Compound	Symmetry	Functional	Remark	Excess enthalpy over a mechanical mixture of I4/mcm InTe and I4/mcm AlTe [meV per atom]
Al1 In1 Te2	I222	DFT (PBEsol)	doubtful: the cell and its end members may not have kept one structure	11.77